formula  symmetry  system  method  result
Nb₄V₂Si₅ (niobium vanadium silicide)  #72  -  r2SCAN meta-GGA  r2SCAN resistivity of a square wire of width 8 nm at 300 K, including any spin-orbit correction 71.0 uOhm cm; Drude momentum relaxation time of electrons at 300 K in r2SCAN, with any spin-orbit coupling correction included 8.1 fs; electrical resistivity due to phonon scattering at 77 K in the Ziman approximation, using r2SCAN with any correction for spin-orbit interaction 9.14 uOhm cm; plasma frequency ωp (r²SCAN, with any spin-orbit correction) 2.71 eV; r2SCAN phonon-limited temperature coefficient of resistivity α at 300 K with any correction for spin-orbit coupling 0.389 % per K; resistivity anisotropy ρ_max/ρ_min 2.57
In4SnBi4  I4/m  -  r²SCAN+rVV10  width of the hyperbolic energy window 0.00 eV; metric chroma (C*) 2; CIE L* 91.6; a* -1; colour coordinate b* 2; lowest plasma energy Ep over electric-field directions 6.14 eV
LuSnSbO₆  #149  -  r2SCAN meta-GGA  crystal density 7.42 g/cm3; signed distance to the hull of all other phases (positive above) 31 meV per atom; cohesive energy of the solid 5.35 eV atom⁻¹
K₃Lu(PO₄)₂  #147  gap: HSE06, wavelength: 589, thickness: 500  r²SCAN with independent particles and HSE06's gap, at 589 nm  index of refraction at λ = 589 nm (if hν is below the direct bandgap) 1.624; Δn at 589 nm (for hν < direct Eg) 0.008